transition-state theory on ωB97M-V//r²SCAN+rVV10 gives the reaction Ge-H* + Hf(NEtMe)4 → Ge-NEtMe* + HfH(NEtMe)3 (ligand's swap with surface hydrogen) on Ge(100)-(2×1), with one H on each dimer atom (1.28 nm² cell) (remark: not checked against measurements; crowded by its periodic images; the products lie above the transition state) a log10 of the rate constant of crossing the barrier in s⁻¹ (from the adsorbed state, 100 °C) of -2.4, a log10 of the rate constant of crossing the barrier in s⁻¹ (from the adsorbed state, 200 °C) of 0.8, a log10 of the rate constant of crossing the barrier in s⁻¹ (from the adsorbed state, 300 °C) of 2.8 and a log10 of the rate constant of crossing the barrier in s⁻¹ (from the adsorbed state, 400 °C) of 4.3.
transition-state theory on RPBE//r²SCAN+rVV10 gives the reaction O-Co(C5H5)* + HCOOH → O-Co(O2CH)* + CpH (co-reactant's ligand exchange; following O-H* + CoCp2 → O-Co(C5H5)* + CpH; the grafted Co is bonded to one O and one OH of the surface) on α-cristobalite SiO2(101) with 4.9 single silanols per nm² (1.63 nm² cell) (remark: r2SCAN+rVV10 missed its lab check on barriers; a lower path may exist; a spin crossing wasn't calculated; its electronic state is in doubt; the reference surface isn't in its lowest form) a log10 of the rate constant of crossing the barrier in s⁻¹ (from the adsorbed state, 300 °C) of 7.2 and a log10 of the rate constant of crossing the barrier in s⁻¹ (from the adsorbed state, 400 °C) of 8.1.
transition-state theory on RPBE//r²SCAN+rVV10 predicts that the etch step (*Si)3Si(OH) + HF(g) + HF(g) → (*Si)3SiF + HF(g) + H2O(g) (HF replacing OH, with a second HF as the proton's relay) on OH-terminated Si(111) (one OH per top-layer Si) (1.15 nm² cell) (remark: r2SCAN+rVV10 missed its lab check on barriers; a higher saddle may lie on the way) has a log10 of the rate constant of crossing the barrier in s⁻¹ (from the adsorbed state, 25 °C) of -7.3, a log10 of the rate constant of crossing the barrier in s⁻¹ (from the adsorbed state, 250 °C) of 1.3 and a log10 of the rate constant of crossing the barrier in s⁻¹ (from the adsorbed state, 600 °C) of 5.9.
transition-state theory on RPBE//r²SCAN+rVV10 predicts that the reaction N-H* + N-Ti(OiPr)3* → (N)2Ti(OiPr)2* + iPrOH (later ligand exchange; following N-H* + Ti(OiPr)4 → N-Ti(OiPr)3* + iPrOH; the grafted Ti is bonded to one NH of the surface) on β-Si3N4(0001) with 6.0 NH2 and 6.0 NH per nm² (1.50 nm² cell) (remark: r2SCAN+rVV10 missed its lab check on barriers; may be largely strain) has a log10 of the rate constant of crossing the barrier in s⁻¹ (100 °C) of -6.5, a log10 of the rate constant of crossing the barrier in s⁻¹ (200 °C) of -2.6, a log10 of the rate constant of crossing the barrier in s⁻¹ (300 °C) of 0.0 and a log10 of the rate constant of crossing the barrier in s⁻¹ (400 °C) of 1.8.